oxygen vacancy close to the interface between amorphous SiO₂ and (-201) β-Ga₂O₃, site 1.7 Å inside β-Ga₂O₃, measured from interface 2, coordinated by 3 Ga | HISS (remark: one site in one model; shallow levels aren't counted; a nearby site is lower; a lower state of another sort isn't counted) | stable charge with the Fermi level at the VBM of β-Ga2O3 2 e | stable charge with the Fermi level at the CBM of β-Ga2O3 0.00 e